2H-MoTe2 (space group P63/mmc) doped with 1.6×10²¹ cm⁻³ antimony occupying 6.25% of the tellurium sites, bulk layered crystal, periodic array of neutral dopants, at the undoped r2SCAN+rVV10 lattice, no spin-orbit coupling by TASK on r2SCAN+rVV10 geometries (remark: not checked against measurements) → doping-induced valence band edge shift (aligned at the host cores) 0.317 eV, valence-band-edge spectral weight after doping 70 %, Sb contribution to the valence band maximum 14 %, ΔE_C on doping (host-core aligned) 0.055 eV, remaining spectral weight at the bottom of the conduction band 93 %, Sb share of the CB edge 0.9 %
the reaction BH2OC(CF3)(CHC(CF3)(O))* → hfac* + BH2* on Ir(111), hfac: hexafluoroacetylacetonate by r2SCAN+rVV10//rev-vdW-DF2 (remark: not checked against measurements; a bond is so stretched that an adsorbate may be little more than its pieces; a lower, chelated state may have been missed) → ΔE_rxn (species adsorbed separately) 0.21 eV
hexagonal ruthenium metal [P63/mmc], Mg_Ru-O_i pair, 96-site supercell by PBEsol on rescaled r2SCAN geometries (remark: not checked against measurements; only an order of magnitude, with no vibrational entropy) → equilibrium log₁₀[c_pair/(c_1 c_2)] in dilute solution at 100 °C (c_1 and c_2 for unpaired atoms, all concentrations per host atom) 14.6, equilibrium log₁₀[c_pair/(c_1 c_2)] in dilute solution at 400 °C (c_1 and c_2 for unpaired atoms, all concentrations per host atom) 8.1
otherwise unpassivated InN(11-20) surface, reaction C2H5* + H* → C2H6(g) (recombinative desorption) at two bonded surface atoms (In-C2H5 and N-H), 1.40 nm² cell by r2SCAN+rVV10 (remark: this method missed its lab check on barriers) → ΔE‡ 1.75 eV, reverse barrier relative to an intermediate state 1.55 eV